The etch step (*O)3SiF + H2O(g) → (*O)2SiF(OH) + *OH (H2O breaking the Si-O back bond) on amorphous SiO2 with 1.4 free OH per nm² (at the Si that starts bonded to F at 1.58, O at 1.62, O at 1.64 and O at 1.66 Å, whose 1.66 Å bond breaks, 1.45 nm² cell) was studied in r2SCAN+rVV10 (remark: one patch of a glass that a learned potential made; one site of one small amorphous model; the surface is metastable, as it has a lower form), where its Si-O distance at the transition state (a bond that the reaction forms) equals 1.76 Å, its O-H distance at the transition state (a bond that the reaction forms) equals 1.45 Å, its scissile O–H bond length in the transition structure equals 1.06 Å, its scissile Si–O bond length in the transition structure equals 2.04 Å and its ν_imag(TS) (lower bound) equals 594 cm^-1.